Computed values

## conversion of the ring species cyclo[C(CHCH2)CHCHCHCH]* to cyclo[C(CHCH)CHCHCHCH]* with release of H* onto Al/Co-terminated CoAl(110)
harmonic transition-state theory on rev-vdW-DF2 results
remark: this method missed its lab check on barriers
log10 of the forward rate constant in s⁻¹ at 200 °C: 11.1
log10 of the forward rate constant in s⁻¹ at 300 °C: 11.5
log10 of the forward rate constant in s⁻¹ at 400 °C: 11.8
log10 of the reverse rate constant in s⁻¹ at 300 °C, per site at unit coverages: 8.0